amorphous SiO2 with a surface OH density of 4.1 nm⁻², reaction (O)2Al(OiPr)* + H2O → (O)2Al(OH)* + iPrOH (co-reactant's ligand exchange; following O-H* + AlMe2(OiPr) → O-AlMe(OiPr)* + CH4 and then O-H* + O-AlMe(OiPr)* → (O)2Al(OiPr)* + CH4; the grafted Al is bonded to two O, one OH and one Si of the surface), 1.45 nm² cell by r2SCAN+rVV10 (remark: one patch of a glass that a learned potential made) -> length of the new Al-O bond in the product 1.67 Å